DFT results

1. Ag5Sn2 in P-1, +0.8% biaxial strain in the (010) plane: r2SCAN meta-GGA density of states within about 0.2 eV of the Fermi level 0.305 states/eV per atom, energy relative to the unstrained cell 0.612 meV/atom, mean in-plane stress, positive in tension 0.677 GPa